loss of one Cl atom from adsorbed MoCl₄ to the Mo(110) surface, leaving MoCl₃* and Cl*, at a silicon precoverage of 10.7 atoms per nm², simulation cell of 1.12 nm² in the surface plane
functional: optB88-vdW//rev-vdW-DF2
remark: the same calculation in rev-vdW-DF2 missed its lab check on clean surfaces' barriers
activation barrier from the adsorbed reactant: 0.04 eV
energy of the transition state relative to the gas-phase reactant: -2.21 eV
energy of the transition state less that on the clean surface, both relative to the gas: 3.26 eV

reaction CH3C(CH2)C(CH3)CH3* → dmbd* + H* on Ru(0001), dmbd: 2,3-dimethylbutadiene
functional: r2SCAN+rVV10//rev-vdW-DF2
remark: the same calculation in rev-vdW-DF2 missed its lab check
activation barrier from the adsorbed reactant: 0.22 eV

CCHCHCHCCH₂CH₂CO(ads) → CCHCHCHCCHCH₂CO(ads) + H(ads) on the Rh(211) surface
functional: r2SCAN+rVV10//rev-vdW-DF2
remark: the same calculation in rev-vdW-DF2 missed its lab check; the slab's lower magnetic state isn't used
activation barrier from the adsorbed reactant: 0.38 eV